Sb₂GaP₂As (space group P3m1) by DFT-PBE => formation energy from the elements 0.1 eV per atom
Cu2MnSnTe4 (space group I-42m) by DFT-PBEsol => D(E) averaged from about 0.2 eV below to about 0.2 eV above EF 0.283 states/eV per atom, degree of spin polarisation around EF 0.02 %, highest spin moment of any atom 3.813 μB
CsCl-type LiHg (space group Pm-3m), -1.5% uniaxial strain along [110] by PET-OMat-S (machine-learned potential) (remark: without LO-TO splitting) => highest phonon wavenumber at q = 0 (without LO–TO splitting) 258 1/cm
Be2Mn (space group P63/mmc) by PW91 => D(E) averaged from about 0.4 eV below to about 0.4 eV above EF 0.626 states/eV per atom
InGaAlSb₃ (space group P3m1), -1.2% biaxial strain in the (0001) plane by DFT-PBEsol => strain component in the direction normal to (0001) 0.676 %
Ti3NbB4 (space group Pm), -2.4% biaxial strain in the (010) plane by DFT-PBE => maximum distance from Nb to its first-shell neighbors 2.491 Å, strain component in the direction normal to (010) 0.941 %
Zr₄Ti₂NbMoSi₈ (space group Cm), -2.4% uniaxial strain along [010], other dimensions held by DFT-PBE => average nearest-neighbor distance 2.514 Å, shortest Mo–neighbor distance in the first coordination shell 2.627 Å, maximum distance from Mo to its first-shell neighbors 2.795 Å
CsTe₂O₆ (space group Fd-3m) by DFT-PBE => D(E) averaged from about 0.4 eV below to about 0.4 eV above EF 0.072 states/eV per atom